Simulation summary

According to r2SCAN meta-GGA, a neutral single vacancy (Va(Si)) (site 2 of 3) in open-framework silicon (Si24) [No. 63] (periodic cell with 36 atoms) has an average outward displacement of the defect's nearest neighbors of -0.080 Å and a maximum displacement of a host atom from its unrelaxed position of 0.133 Å. At the DFT (PBE) level, neutral antisite C on the Ge sublattice (C(Ge)) (next to 1 C) in Ge5C [No. 189] (periodic cell with 36 atoms) shows an average outward displacement of the defect's nearest neighbors of -0.342 Å and a maximum displacement of a host atom from its unrelaxed position of 0.365 Å. According to DFT (PBEsol), a neutral Y vacancy in YSc3O6 [R3] (40-atom cell) has an average outward displacement of the defect's nearest neighbors of 0.283 Å and a maximum displacement of a host atom from its unrelaxed position of 0.334 Å. According to DFT (PBEsol), a neutral vacant Zr site (Va(Zr)) (8-fold site) in Zr3TiO8 [No. 121] (periodic cell with 24 atoms) has an average outward displacement of the defect's nearest neighbors of 0.211 Å and a maximum displacement of a host atom from its unrelaxed position of 0.353 Å.